{"formula": "gas-phase dissociative ionization e⁻ + AlH2(OiPr) → AlH2⁺ + OiPr + 2 e⁻", "xc": "B2GP-PLYP-D3(BJ)//ωB97X-D3(BJ)", "remark": "not checked against measurements", "0 K thermochemical threshold energy [eV]": 12.10}
{"formula": "electron-impact fragmentation of NH2Cl gas into the cation NH2⁺ and the atomic anion Cl⁻", "xc": "CCSD(T)//ωB97X-D3(BJ)", "remark": "not checked against measurements", "0 K thermochemical threshold energy [eV]": 10.12}
{"formula": "the gas-phase dissociative electron attachment e⁻ + Te(SiH3)Cl → TeCl⁻ + SiH3", "xc": "r²SCAN-D4//ωB97X-D3(BJ)", "remark": "not checked against measurements", "0 K thermochemical threshold energy [eV]": 0.14}
{"formula": "gas-phase dissociative electron attachment e⁻ + SiMe2(OH)2 → SiMe2(OH) + OH⁻", "xc": "r²SCAN-D4//ωB97X-D3(BJ)", "remark": "not checked against measurements", "0 K thermochemical threshold energy [eV]": 3.89}
{"formula": "the gas-phase dissociative electron attachment e⁻ + IrH(CO)3 → Ir(CO)3⁻ + H", "xc": "PBE0-D3(BJ)//ωB97X-D3(BJ)", "remark": "not checked against measurements", "0 K thermochemical threshold energy [eV]": 0.66}
{"formula": "gas-phase dissociative ionization e⁻ + RhCp(PH3) → Rh(PH3) + Cp⁺ + 2 e⁻", "xc": "B2GP-PLYP-D3(BJ)//ωB97X-D3(BJ)", "remark": "not checked against measurements; a ground state's spin is unsure", "0 K thermochemical threshold energy [eV]": 11.10}
{"formula": "gas-phase dissociative electron attachment e⁻ + Al(iPr)Cl2 → Al(iPr)Cl + Cl⁻", "xc": "PBE0-D3(BJ)//ωB97X-D3(BJ)", "remark": "not checked against measurements", "0 K thermochemical threshold energy [eV]": 1.41}
{"formula": "gas-phase dissociative ionization e⁻ + Sn(OH)(acac) → Sn(acac)⁺ + OH + 2 e⁻", "case": "acac: acetylacetonato", "xc": "PBE0-D3(BJ)//ωB97X-D3(BJ)", "remark": "not checked against measurements", "0 K thermochemical threshold energy [eV]": 9.55}